Simulation summary

| compound | space group | system | experiment | theory | result |
|---|---|---|---|---|---|
| chalcopyrite CuAlSe2 | - | substitutional As impurity at the Cu site (As_Cu), site fraction 1/10 | undoped CuAlSe2 (chalcopyrite, I-42d): band gap = 2.7 eV (direct) | PBEsol0+SOC | calculated maximum bandgap in the neighbourhood of the Fermi energy 2.326 eV; calculated energy gap between occupied and unoccupied states 2.326 eV |
| WRu5Al4 | #123 | neutral Ru-on-W antisite (Ru_W), 40 atoms per supercell | - | PBEsol | density of states N(E) averaged over approximately EF ± 0.4 eV 0.688 states/eV per atom |
| CdZn3S2Se2 | Cm | (010) surface, 9.9 Å film | - | PBEsol | E_vac − E_CBM 3.99 eV |
| MnO2 | #58 | neutral interstitial F (F_i), 24-atom supercell, referenced to the pure elements | - | PBEsol | formation energy E_f 3.04 eV |
| defect chalcopyrite CdAl2S4 | I-4 | Si substituting for Al (site 2 of 2), 1 in 10 | - | SevenNet-0+D3(BJ) (machine-learned potential) | substitutional energy 1.23 eV |
| ordered ZnSe0.125Te0.875 | #156 | neutral Te-site vacancy (V_Te) (site 1 of 7), 48 atoms per supercell | - | DD-RSH-CAM | calculated maximum bandgap in the neighbourhood of the Fermi energy 1.906 eV; calculated energy gap between occupied and unoccupied states 1.906 eV |
| La5Ag | #123 | substitutional Zn impurity at the Ag site (Zn_Ag), site fraction 1/4 | - | PBEsol | density of states N(E) averaged over approximately EF ± 0.4 eV 1.356 states/eV per atom |
| IrAs3 | Im-3 | Pb substituting for As, 1 in 24 | - | PBEsol | substitutional energy 1.82 eV |
| TiAuIn2 | P4/mmm | Ga substituting for In, 1 in 16 | - | HSE06 | density of states N(E) averaged over approximately EF ± 0.4 eV 0.446 states/eV per atom |
| stannite Cu2ZnGeTe4 | - | substitutional Cr impurity at the Zn site (Cr_Zn), site fraction 1/4 | - | PBEsol+DMFT | maximum long-time d-shell magnetic moment in the paramagnetic phase 4.582 μB; max. d-shell μ_inst 4.632 μB |
| Mo12PtAg2Al | #10 | neutral Mo-site vacancy (V_Mo) (next to 2 Ag, 1 Al, 10 Mo and 1 Pt), 32 atoms per supercell | - | PBEsol | density of states N(E) averaged over approximately EF ± 0.4 eV 0.807 states/eV per atom |
| (110) ordered Ta2W0.5Mo2.5 surface | #123 | 9.0 Å thin film | - | r2SCAN | surface energy γ 2.97 J/m² |